First-principles data

Task: estimate the HSE06 result for the Ta(Hf)-Nᵢ associate in monoclinic hafnia in P2₁/c (charge +1, spin 1/2, about C1 symmetry, nucleus: O with 3 Hf at 2.05 to 2.08 Å, 3.16 Å from the atom with the most spin) (remark: this charge is never the stable one).
Answer: net p spin on the atom (in its PAW sphere) 0.030 electrons

Task: estimate the HSE06 result for the Ca(Ga)-In(Ga) associate in α-gallium nitride (charge 0, spin 1/2, about C1 symmetry, nucleus: N with 4 Ga at 1.92 to 1.96 Å, 2.88 Å from the atom with the most spin).
Answer: net p spin on the atom (in its PAW sphere) 0.044 electrons

Q: What does HSE06 give for Se on N's site in wurtzite AlN in P63mc (charge 0, spin 1/2, about Cs symmetry, nucleus: N with 4 Al at 1.85 to 1.90 Å, 3.25 Å from the atom with the most spin)?
A: The net p spin on the atom (in its PAW sphere) is 0.026 electrons.

Q: What does HSE06 give for the point defect Cd(Zr) in baddeleyite (zirconium dioxide) (charge -1, spin 1/2, about C1 symmetry, nucleus: O with 3 Zr at 2.14 to 2.24 Å and 1 Cd at 2.34 Å, 2.68 Å from the atom with the most spin) (remark: this charge is never the stable one)?
A: The net p spin on the atom (in its PAW sphere) is 0.028 electrons.